First-principles data

r²SCAN+rVV10 run on orthorhombic AgRu₂P₃ (Cmc2₁, orthorhombic), no spin finished: D_calc = 7.58 g/cm³, cohesive energy E_c = 5.04 eV atom⁻¹, electronic DOS g(E_F) = 0.203 per eV per atom
r2SCAN meta-GGA run on orthorhombic Ni₄ScSi₃ (Amm2, orthorhombic) finished: ΔH_f = -0.68 eV atom⁻¹
r2SCAN meta-GGA run on Pd5Ge (C2/m) finished: ΔH_f = -0.31 eV atom⁻¹
r2SCAN meta-GGA run on (010)-oriented orthorhombic CoY₂Se surface (Cmcm, orthorhombic) finished: electron work function = 3.21 eV